Calculated properties

Sb on C's site in Ti3SiC2 [P63/mmc] was studied in RPBE on r²SCAN geometries (remark: not checked against measurements), where its Sb impurity formation energy, referenced to bulk Sb and diamond equals 6.57 eV.
ZnS (wurtzite), Cd content 41.7% of cation sites (no applied stress, one SQS realization with cell contents Zn28Cd20S48, uniformly poled (one domain)) was studied in HSE06 (remark: not checked against measurements), where its d33 equals 3.8 pm/V, its d31 equals -2.2 pm/V, its d15 equals -5.8 pm/V and its d33,f (clamped film, along c) equals 2.26 pm/V.
Within r²SCAN on r²SCAN+rVV10 geometries, an Al atom (in C2H5Al; bonded to 2 C, and to 2 Ta of the surface) of reacted AlMe3 (split into C2H5Al (on Ta), H (on Ta) and CH3 (on Ta)) on clean Ta(110) surface (areal coverage of 0.81 per square nanometer) (remark: other products may be lower) is found to have a ground-state q_Bader(Al) of 1.23 e, a q_Bader(Al) with the core hole (hole charge included) of 0.50 e and an increase in the adsorbate's Bader electron population with the core hole (an overestimate of the charge transfer) of 1.42.
An ordered monolayer of the carboxylic acid C9H18O2 (R-COOH → RCOO* + ½ H2, R = octyl) on bare Pd(111) surface (areal density 5.09 nm⁻², 1-molecule supercell) was studied in BEEF-vdW on rev-vdW-DF2 geometries (remark: this kind of calculation missed its lab check; r2SCAN+rVV10's magnetism here may be an artefact; such changes were mostly too negative), where its ΔWF upon coating equals -1.15 eV.
Within RPBE on rescaled r²SCAN geometries, fluorine trapped by the oxygen vacancy in RuO2 [P4_2/mnm] (remark: not checked against measurements; run without spin, though r2SCAN would give the crystal moments) is found to have a log₁₀(N_vac/N_host) for a trapped F fraction of 0.5 at T = 100 °C of -81.0, a log₁₀(N_vac/N_host) for a trapped F fraction of 0.5 at T = 400 °C of -44.6 and a log₁₀(N_vac/N_host) for a trapped F fraction of 0.5 at T = 800 °C of -27.8.
Within HSE06 ΔSCF on r²SCAN geometries, a Ga atom (with a share of the trapped electrons; neighbours O at 1.86, 1.90 and 1.91 Å; nearest metal Ga at 2.61 Å; 3.68 Å from the defect) at interstitial H (charge -1; as a hydroxyl; nearest metals Ga at 2.4 Å, Ga at 2.6 Å, Zn at 2.7 Å, Ga at 3.0 Å and Ga at 3.2 Å) in gallium zinc oxide (amorphous, 5 Ga per 1 Zn) (remark: not checked against measurements; a learned potential made the glass; metals trap two of the electrons; includes a lasting rearrangement of the glass; without the cell's charged background, about 0.2 eV higher per unit of positive charge) is found to have a ΔBE(Ga 2p) relative to the Ga mean in the defect-free film of -0.44 eV.
Within r²SCAN+rVV10, a short-circuited Ir(111)/wurtzite Al0.86B0.14N(0001)/Ir(111) capacitor (t = 8 cation planes, ordered alloy with the scarcer cation in zigzag chains, fcc Ir with in-plane lattice set to the film's, abrupt interfaces, single ferroelectric domain, interface that P points away from) (remark: not checked against measurements) is found to have an interlayer spacing between the last cation layer of the film and the first electrode layer of 2.62 Å, a buckling Δz of the first electrode plane of 0.24 Å, a net Bader charge on the half of the electrode adjacent to the interface of 1.64 e/nm², an average Bader charge per N atom in the film's outermost N layer of -1.98 e and a Δz_max of the film's N beyond its outermost cations of 0.63 Å.
the surface reaction N2H4(ads) → 2 NH2(ads) on Mo(321) with CH2CHCH2 preadsorbed at a coverage of 2.7 nm⁻² (A = 1.11 nm²) was studied in rev-vdW-DF2 (remark: this method missed its lab check on clean surfaces' barriers; the layer rearranges into a higher form than its reference, and a lower one may exist), where its forward activation barrier from the adsorbed reactant equals 0.11 eV.
The band of the rock of CH3 bonded to Ga (the higher in wavenumber of 2 such; 2 modes per cell) at the reacting site after the step Hf-O-H* + GaMe3 → Hf-O-GaMe2* + CH4 (earlier: HfCl4 binds at O-H and loses Cl as HCl, then H2O replaces the grafted group's Cl with OH, releasing HCl (three times)) on α-cristobalite SiO2(101) with a single-silanol density of 4.9 nm⁻² (simulation cell of 1.6 nm²) was studied in r²SCAN+rVV10 (remark: such values missed their lab check in r2SCAN+rVV10; the product may have lower forms), where its intensity-weighted ⟨ν̃_harm⟩ equals 757 1/cm and its harmonic band position after H → D exchange equals 604 1/cm.
A substitutional aluminum dopant complexed with a substitutional boron dopant (AlSi–BSi) in Si-I (total magnetization (μB): 0 for q = 0, 1 for q = -1) was studied in HSE06 (remark: such values missed their lab check), where its lattice relaxation energy in charge state 0, starting from the relaxed structure of charge state -1 equals 0.04 eV, its HR factor, q = 0, starting at the q = -1 geometry equals 1.7, its effective harmonic phonon energy of the q = 0 potential energy curve in the 0/-1 configuration coordinate diagram equals 26 meV, its lattice relaxation energy in charge state -1, starting from the relaxed structure of charge state 0 equals 0.11 eV, its HR factor, q = -1, starting at the q = 0 geometry equals 2.8 and its effective harmonic phonon energy of the q = -1 potential energy curve in the 0/-1 configuration coordinate diagram equals 40 meV.
EtOH adsorbed on a free monolayer of MoSe2 (adsorbed without dissociation, 0.66/nm²) was studied in rev-vdW-DF2//r²SCAN+rVV10 (remark: not checked against measurements), where its binding energy to the surface (negative if bound) equals -0.26 eV.
Within r2SCAN, decohesion at a (111) layer of rhenium atoms substituting for iridium in Ir [Fm-3m] (3.91 Re atoms/nm² (1 per 4 primitive surface cells), charge-neutral supercell, cleaved between atomic layers 2.22 Å apart) (remark: not checked against measurements) is found to have an ideal work of separation to form two relaxed surfaces of 5.29 J/m^2.
the product complex of the gas-phase ligand exchange Nb((CH3)3CN)(N(CH3)2)3 + Al(CH3)2Cl → Nb((CH3)3CN)(N(CH3)2)2Cl + Al(N(CH3)2)(CH3)2 (spin multiplicity 1) was studied in PW6B95-D3(BJ)//ωB97X-D3(BJ) (remark: not checked against measurements), where its 298 K enthalpy referenced to the isolated reactants equals -199.6 kJ mol⁻¹.
An O atom (bonded to 2 Ga and 1 Zn; 3.27 Å from the defect) at an O vacancy (charge 0; the missing O was bonded to 2 Ga and 1 Zn; nearest metals Ga at 1.5 Å, Ga at 1.6 Å, Zn at 2.4 Å, Zn at 3.1 Å and Ga at 3.2 Å) in gallium zinc oxide (amorphous, 2 Ga per 1 Zn) was studied in HSE06 on r²SCAN geometries (remark: such values missed their lab check; a learned potential made the glass), where its ¹⁷O quadrupolar coupling constant C_Q equals 5.01 MHz.
An H atom (neighbours In at 1.87 Å (which has 3 O), In at 2.04 Å (5 O), In at 2.41 Å (4 O); nearest O at 2.75 and 2.86 Å) at an O vacancy holding two H (charge 0; as two H on metals; the missing O was bonded to 4 In; nearest metals In at 2.1 Å, In at 2.2 Å, In at 2.4 Å, In at 2.9 Å and In at 3.9 Å) in In2O3 in the amorphous phase was studied in LAK on r²SCAN geometries (remark: such values missed their lab check, which had only other elements; a learned potential made the glass), where its ²H QCC (C_Q) equals 0.041 MHz and its EFG asymmetry parameter η equals 0.61.
Within r2SCAN, an O atom (bonded to 2 In, 1 Ga and 1 Zn; to 1 In, 1 Ga and 1 Zn without the defect; 3.53 Å from the defect) at an O vacancy (charge 0; the missing O was bonded to 1 In, 1 Ga and 1 Zn; nearest metals Zn at 1.6 Å, Ga at 1.6 Å, In at 2.2 Å, Ga at 3.2 Å and Ga at 3.7 Å) in a-InGaZnO (In:Ga:Zn = 3:2:1) (remark: not checked against measurements; a learned potential made the glass; with the core hole its sign may differ) is found to have an initial-state oxygen 1s core-electron binding energy minus its mean value in the film without defects of 0.46 eV and an initial-state contribution to the O 1s binding energy shift, referenced to the same atom with no defect present of 0.07 eV.
Within r²SCAN+rVV10//rev-vdW-DF2, the reaction ZrCp2Cl2* + AlH3* → ZrCp2Cl* + AlH3Cl* on Al-terminated D023-ZrAl3(110) (remark: this method puts whole depositions too far uphill) is found to have a ΔE of reaction with adsorbates at infinite separation of -0.14 eV.
A phosphorus-on-silicon substitution complexed with a sulfur-on-carbon substitution (PSi–SC) in 4H-SiC [P6_3mc] (4H polytype, charge +1, Cs symmetry, local vibrational mode: the highest of 3, mostly of atoms other than the defect's P, in a phonon gap) was studied in PBEsol at r²SCAN's lattice (remark: its lab check passed, but had no case like this), where its harm. freq. equals 683 1/cm.
Within r²SCAN-D4//ωB97X-D3(BJ), gaseous Cu(nacnac)(OH2) (name: aqua(N,N'-dimethyl-2,4-pentanediiminato)copper) (remark: not checked against measurements; the ion is at best metastable) is found to have an anion VDE (anion is a weakly bound complex of fragments) of 0.70 eV.
Within HSE06 on r²SCAN geometries, an In atom (neighbours O at 2.10, 2.12, 2.20 and 2.28 Å; H at 1.79 Å; nearest metal Ga at 3.15 Å; 1.79 Å from the defect) at an O vacancy holding one H (charge -1; as H on metal; the missing O was bonded to 2 In and 2 Zn; nearest metals Zn at 1.7 Å, In at 1.8 Å, Zn at 2.0 Å, In at 2.4 Å and In at 3.5 Å) in a-InGaZnO (In:Ga:Zn = 2:1:3) (remark: such values missed their lab check, which had only other elements; a learned potential made the glass; it may ionize in a larger cell; metals trap two of the electrons, and in HSE06 such forms are almost never as stable as charge +1) is found to have a C_Q (e²qQ/h) of ¹¹⁵In of -156 MHz and an EFG asymmetry parameter η of 0.39.
Within HSE06, La on Zr's site next to Y on Zr's site in monoclinic ZrO2 [P21/c] (charge -1, spin 1/2, about C1 symmetry, nucleus: Y with 7 O at 2.16 to 2.48 Å, part of the defect, 2.17 Å from the atom with the most spin) (remark: this charge is never the stable one; the isotropic part lacks core polarization) is found to have an isotropic part of the ⁸⁹Y hyperfine tensor of 8.05 MHz and a ⁸⁹Y dipolar hyperfine coupling constant T (A∥ = A_iso + 2T) of -0.51 MHz.
a bilayer of GaSe-type Ga2SSe (Se-Ga-Ga-S from the bottom) on SnS2 in AbC CbbC stacking (site letters run upward, cations lowercase and anions uppercase, layers constrained to equal in-plane lattice constants) was studied in LDA (remark: not checked against measurements), where its energy relative to AbC AccA stacking equals 66.67 meV per unit cell, its interlayer spacing d (between the facing atomic planes) equals 3.710 Å and its electrostatic potential of the top vacuum region relative to the bottom one equals -181.8 mV.
a Ge dangling bond (backed by two Si and one Ge) with added NH2 near the interface of SiO2 on relaxed Si0.5Ge0.5(001) (Si0.5Ge0.5 side of interface 1, d = 0.9 Å) was studied in HISS (remark: one site in one model; one charge is only metastable; a lower structure may be missing; the passivant also bonds to other atoms; its rebonding leaves an atom further out short of a bond; the same calculation in HSE06 missed its lab check), where its (+2/+1) charge transition level above the VBM of Si0.5Ge0.5 equals -0.17 eV.
Within PBEsol on r²SCAN geometries, K on Al's site in Ti2AlC [P63/mmc] (remark: not checked against measurements) is found to have a solution energy of K relative to bulk K and bulk Al of 4.13 eV.
Within transition-state theory on r²SCAN+rVV10, the reaction Sr-O + NH3 → Sr-NH2 + H-O of one molecule with one Sr-O bond in SrTiO3 glass (bond length 2.61 Å, site chosen for a low product, attacked atom Sr (8 O), leaving atom O (1 Ti, 3 Sr, at 87°, 104° and 159° to the bond)) (remark: not checked against measurements; a learned potential made the glass; other bonds change too; may be several orders of magnitude too high; the search is unsure in glasses with a metal; the attacked bond doesn't fully break; no tunnelling or back reaction) is found to have a log₁₀ k (k in s⁻¹, from the reactant complex, 25 °C) of 10.9 and a log10 of the number of reactions per bond per second at 25 °C when equilibrated with the gas at 1 bar of -2.5.
Within rev-vdW-DF2//r²SCAN+rVV10, the ligand transfer F* + SiCl4 → Cl* + SiFCl3, which hands Cl to a top Al atom (originally bonded to 5 F; already with 1 Cl in place of as many F) on surface site with coordination number 5 on α-AlF3(01-12) (cell area 1.92 nm²) (remark: not checked against measurements) is found to have an E_ads before reaction (negative = bound) of -0.53 eV.
Within B3LYP-D4/C-PCM, the third transition state in the aqueous cleavage of the Si-Si bond of Si(OH)3-SiH2F (a cluster model of silicon) by HF (3 further explicit waters, etchant at 1 mol/L, associative path; at this point: 3 H transfers) is found to have a Si(central)–Si(leaving) bond length of 4.089 Å and an imag. freq. (abs. value) of 753 1/cm.
Within ωB97X-D3(BJ), gaseous RhH2(CH3O)(CO)3 is found to have a μ of 2.74 D.
Sn-doped polar orthorhombic ZrO2 (Pca2₁) with Sn on 6.25% of cation sites ((001) layer strained biaxially by 0%, random alloy modelled by a single Zr30Sn2O64 SQS, no domain walls, long axis as 1 and polarization direction as 3, fluorite taken as the nonpolar reference) was studied in PBEsol (remark: not checked against measurements), where its elastic stiffness coefficient c44 (Voigt notation) equals 81 GPa, its elastic stiffness coefficient c55 (Voigt notation) equals 77 GPa and its elastic stiffness coefficient c66 (Voigt notation) equals 117 GPa.
Within HSE06 ΔSCF on r²SCAN+rVV10 geometries, a C atom (in C6H18HfN3; bonded to 3 H and N; one of 6 alike) of the adsorbed product of the step S-H* + Hf(NMe2)4 → S-Hf(NMe2)3* + HNMe2 on Ge(100)-(2×1), with one SH and one H on each dimer, and every SH on the same side of the row (coverage 0.78 per nm²) (remark: its lab check passed, but had no case like this; the product may have lower forms) is found to have an E_B(C 1s) (adsorbate-free surface E_vac = 0, calibrated to one experimental line) of 290.85 eV.
an adlayer of Cp on Si/Ti-terminated C54-TiSi2(131) (axes a < b < c) (A = 1.84 nm²) was studied in rev-vdW-DF2, where its work function for an areal density of 2.2 adsorbates per nm² equals 4.15 eV, its mean Bader charge per adsorbate at 2.2 per nm² equals -0.50 e, its work function for an areal density of 2.7 adsorbates per nm² equals 4.21 eV, its mean Bader charge per adsorbate at 2.7 per nm² equals -0.51 e, its work function for an areal density of 3.3 adsorbates per nm² equals 4.14 eV and its mean Bader charge per adsorbate at 3.3 per nm² equals -0.54 e.
wurtzite AlN with 8.33% Zn and 8.33% Zr on the cation sublattice ((0001) film, -1% biaxial strain, one Al40Zn4Zr4N48 SQS, lowest-barrier unconstrained switching path found, 48 f.u.) was studied in HSE06 on r²SCAN+rVV10 geometries (remark: not checked against measurements), where its polarisation switching barrier equals 83.1 meV per formula unit.